At the DFT-r2SCAN level, the (010) facet of NiAsS (#29) (t_film = 5.6 Å) shows an electron work function of 4.90 eV. At the PBEsol+D3(BJ) level, the Se(Br) defect in LiBr (lithium bromide) (#136) (site fraction 1/16) shows a calculated largest energy gap near the Fermi level of 3.765 eV and a calculated energy separation between the highest filled and lowest empty states of 0.373 eV. As measured, undoped LiBr (rock salt, Fm-3m) has a band gap of 7.6 eV (mostly low-temperature values). According to rVV10, the Si(Bi) defect (next to 3 S and 3 Te) in Bi3Sb3S4Te5 (#1) (site fraction 1/6) (remark: doubtful) has an energy of substitution of 0.57 eV. At the optB88-vdW level, the Au(Cu) defect in intermetallic Sr3Ni4Cu4 (#121) (site fraction 1/12) shows an average DOS within approximately ±0.4 eV of the Fermi level of 0.760 states/eV per atom. At the SevenNet-l3i5+D3(BJ) (machine-learned potential) level, CuBiSe2 (copper bismuth selenide) (#62) shows an E_form of -0.24 eV/atom. As measured, CuBiSe2 (phase not stated) has a formation enthalpy of -105.9 kJ/mol (298 K, EMF). According to DFT-PBEsol, intermetallic LiTiFePt (#216) has a net magnetic moment μ of 0.16 μB per atom. According to DFT-r2SCAN, CsY2Br7 (Cmmm) has a volume of 36.4 Å³ per atom. According to DFT-PBEsol, LaCoPdP2 (lanthanum cobalt palladium phosphide) (#129) has an average DOS within approximately ±0.2 eV of the Fermi level of 0.422 states/eV per atom, a modulus of rigidity (Hill average) of 81.12 GPa, a Young's modulus (Voigt–Reuss–Hill average) of 207.5 GPa, a single-crystal elastic constant C11 of 250.9 GPa, a single-crystal elastic constant C12 of 97.85 GPa and a single-crystal elastic constant C13 of 112.6 GPa. At the DD-r²SCANH level, ordered ZnS0.375Te0.625 (#6) shows a calculated largest energy gap near the Fermi level of 1.739 eV and a calculated energy separation between the highest filled and lowest empty states of 1.739 eV. At the r²SCAN+rVV10+SOC level, the (110) facet of IrPtGe4 (iridium platinum germanide) (#141) (t_film = 8.4 Å) shows an electron work function of 4.93 eV. At the DFT-HSE06 level, the (110) facet of intermetallic MgGa5 (#12) (t_film = 11.0 Å) shows an electron work function of 4.23 eV. According to DFT-r2SCAN, the Ta(V) defect (site 2 of 2) in NbV4B6 (niobium vanadium boride) (#65) (site fraction 1/16) has an average DOS within approximately ±0.4 eV of the Fermi level of 0.335 states/eV per atom. According to LAK, the neutral Rh(i) defect in Sc2Rh5P2 (scandium rhodium phosphide) (#123) (36-site supercell) has an average DOS within approximately ±0.4 eV of the Fermi level of 0.419 states/eV per atom. At the DFT-PBEsol level, the (11-20) surface of CrMo2CN2 (P-6m2) (4.2 Å film) shows an average DOS within approximately ±0.2 eV of the Fermi level of 0.690 states/eV per atom. According to DFT-HSE06, a slab model of the (100) surface of intermetallic CoPt2Ni4 (thickness ≈ 8 Å, indices referred to the ordered cell, Fe substituted for the outermost Pt) has an average DOS within approximately ±0.2 eV of the Fermi level of 0.300 states/eV per atom, a spin polarization near the Fermi level of -25.67 % and a largest local magnetic moment (spin contribution) of 3.375 Bohr magnetons. At the PET-MAD-S 1.6 (machine-learned potential) level, the Sb(Sn) defect in SnGe11 (tin germanide) (#146) (site fraction 1/4) shows an energy of substitution of 0.38 eV. According to DFT-r2SCAN, a neutral Mg vacancy (site 2 of 2) in Mg2Hg5Te7 (Cm) (42-atom cell) has a mean radial displacement of the defect's first coordination shell (positive outward) of -0.184 Å and a maximum atomic displacement in the host lattice of 0.369 Å. According to WC, the (100) surface of Zr2WGe2 (P4/mbm) (10.2 Å film) (remark: doubtful: it includes the strain energy of another functional's geometry) has a surface energy per unit area of 2.46 J/m2. At the DFT-HSE06 level, Sr2Ca2Sn3PbTe8 (C2/m) shows a volume of 34.3 Å³ per atom. According to TM, the (001) facet of intermetallic TaNi (#129) (t_film = 5.8 Å) (remark: doubtful: it includes the strain energy of another functional's geometry) has a surface energy per unit area of 3.95 J/m2. At the DFT-PBEsol level, the Nb(V) defect in Ba2VS4 (barium vanadium sulfide) (#11) (site fraction 1/4) shows an average DOS within approximately ±0.4 eV of the Fermi level of 0.411 states/eV per atom, a spin polarization near the Fermi level of 74.03 %, a net μ_spin per cell of 4 Bohr magnetons and a largest local magnetic moment (spin contribution) of 1.067 Bohr magnetons. According to r²SCAN+rVV10, the (110) facet of Ba2Nb2O7 (barium niobium oxide) (#12) (t_film = 12.4 Å) has an E_vac − E_CBM of 1.70 eV. According to DFT-HSE06, the As(O) defect (site 2 of 2) in kotoite-type Mn3B2O6 (site fraction 1/24) (remark: not the ground state) has a lattice parameter along the a axis of 4.691 Å, a unit cell dimension b of 5.746 Å, a c lattice constant of 8.879 Å, a mean nearest-neighbor distance dNN of the dopant site of 1.996 Å and a change in average atomic volume of 3.645 %. At the PBEsol+DMFT level, the (110) facet of intermetallic Ti5Co3Al2 (#123) (t_film = 4.0 Å) shows a largest persistent d-electron local moment in the paramagnet of 0.667 Bohr magnetons, an instantaneous d-shell moment (maximum over sites) of 1.742 Bohr magnetons and a m*/m_band of 1.420.